orthorhombic Cd1 Mg1 Se2 [No. 33], temperature: 300, bands: hse06, carriers: holes, doping: 19 / AMSET without the carriers' screening of phonons (r²SCAN's bands fitted to HSE06's, with spin-orbit coupling) / p-type carrier mobility at 300 K computed with AMSET 12 cm²/Vs / AMSET hole mobility along the second-best axis at 300 K 12 cm²/Vs / relative contribution of polar optical phonons to hole scattering in the pure crystal at 300 K 92 % / polar optical phonon scattering rate of holes in the pure crystal at 300 K 111.5 per ps / hole mobility at p = 10¹⁹ cm⁻³ and 300 K (AMSET) 9 cm²/Vs / AMSET-predicted p-type electrical conductivity at a carrier density of 10¹⁹ cm⁻³ and T = 300 K 14 S/cm
AgCuCdSiSe4 [I-4] / AMSET without the carriers' screening of phonons (r²SCAN's bands fitted to HSE06's, with spin-orbit coupling) / p-type carrier mobility at 300 K computed with AMSET 39 cm²/Vs / (S²σ)_max for hole doping (AMSET, T = 300 K) 8.6 μW/(cm K²) / AMSET-predicted Seebeck coefficient α at n_h = 10¹⁹ cm⁻³ and T = 300 K 297 μV K⁻¹ / dimensionless figure of merit at 300 K, optimized over hole concentration, for an assumed phonon thermal conductivity 0.19 / AMSET hole mobility along the second-best axis at 300 K 40 cm²/Vs / polar optical phonon scattering rate of holes in the pure crystal at 300 K 55.0 per ps
chalcopyrite magnesium germanium phosphide / AMSET without the carriers' screening of phonons (r²SCAN's bands fitted to HSE06's, with spin-orbit coupling) / p-type carrier mobility at 300 K computed with AMSET 303 cm²/Vs / (S²σ)_max for hole doping (AMSET, T = 300 K) 9.7 μW/(cm K²) / AMSET-predicted Seebeck coefficient α at n_h = 10¹⁹ cm⁻³ and T = 300 K 199 μV K⁻¹ / dimensionless figure of merit at 300 K, optimized over hole concentration, for an assumed phonon thermal conductivity 0.18 / AMSET hole mobility along the second-best axis at 300 K 200 cm²/Vs / polar optical phonon scattering rate of holes in the pure crystal at 300 K 11.8 per ps
alpha-GeSe [Pnma], temperature: 300, bands: hse06, carriers: holes, doping: 19 / AMSET without the carriers' screening of phonons (r²SCAN's bands fitted to HSE06's, with spin-orbit coupling) / p-type carrier mobility at 300 K computed with AMSET 34 cm²/Vs / AMSET hole mobility along the second-best axis at 300 K 26 cm²/Vs / relative contribution of polar optical phonons to hole scattering in the pure crystal at 300 K 91 % / polar optical phonon scattering rate of holes in the pure crystal at 300 K 50.3 per ps / hole mobility at p = 10¹⁹ cm⁻³ and 300 K (AMSET) 25 cm²/Vs / AMSET-predicted p-type electrical conductivity at a carrier density of 10¹⁹ cm⁻³ and T = 300 K 41 S/cm [experiment: hole mobility = 70 cm²/(V s) (orthorhombic)]